| compound | symmetry | system | functional | average lattice thermal conductivity at 300 K from the Boltzmann transport equation with a machine-learned potential [W/mK] | largest principal value of the lattice thermal conductivity tensor at 300 K (machine learning interatomic potential, phonon BTE) [W/mK] | lattice contribution to the thermal conductivity at 300 K, minimized over direction (Boltzmann equation, ML interatomic potential) [W/mK] | lattice thermal conductivity anisotropy ratio κ_max/κ_min at 300 K (BTE, machine-learned potential) | mean lattice contribution to the thermal conductivity at 300 K with all elements monoisotopic (Boltzmann equation, machine-learnt potential) [W/mK] | MLIP-predicted mean relative line width of the phonon modes at 300 K from the Peierls-Boltzmann equation [%] |
|---|---|---|---|---|---|---|---|---|---|
| Li2GeMoN4 | Pmn2_1, No. 31 | temperature: 300 | Boltzmann equation in PET-MAD, on a structure that the potential relaxed and DFT didn't | 29.36 | 48.35 | 13.52 | 3.58 | 32.64 | 0.7 |